Simulation summary

Ca2Au2PbBi intermetallic in P3m1; DFT (PBEsol); logarithmic mean energy of the phonons that couple: 7.4 meV; product of λ and the phonons' mean square energy: 34 meV²